Q: What does PBEsol give for AlPrBaO₄ (Cmcm, no. 63)?
A: The crystal density is 6.656 g/cm^3, the mean nearest-neighbour distance is 2.096 Å, the a-axis length is 5.307 Å, the cell parameter along the b axis is 12.98 Å and the lattice constant c is 5.348 Å.

Q: What does CAM-B3LYP give for CrHfF6 (I4/mmm) (at 9 GPa)?
A: The magnetic moment is 0.50 μB per atom.

Task: estimate the MACE-MPA-0 (machine-learned potential) result for Mn6IrCo (P4/mmm).
Answer: bulk modulus B 120 GPa

Q: What does MACE-MPA-0 (machine-learned potential) give for Zr3Ru2Pt (P4/mmm)?
A: The heat of formation is -0.72 eV per atom.

Q: What does rSCAN give for AuSi₄ (Ccce, no. 68)?
A: The computed E_g is 0.00 eV.

Q: What does PET-OMat-S (machine-learned potential) give for NiAgAl5 (R3m)?
A: The single-crystal elastic constant C44 is 29.61 GPa, the Poisson's ratio (Hill) is 0.351, the polycrystalline longitudinal elastic wave velocity v_l is 5.320 km/s, the aggregate shear-wave velocity V_S is 2.548 km/s and the Θ_D (elastic) is 341.6 K.

Task: estimate the r2SCAN result for SnTa₄C₂As (P-6m2, no. 187) ((0001)-plane biaxial strain: +2.4%, cell clamped out of plane).
Answer: average DOS within approximately ±0.2 eV of the Fermi level 0.349 states/eV per atom, strain energy per atom 21.69 meV per atom and half-trace of the in-plane stress tensor (compression negative) 9.311 GPa

Task: estimate the MACE-MPA-0 (machine-learned potential) result for In₃ZnAu₂ (Pn-3m, no. 224).
Answer: heat of formation -0.20 eV per atom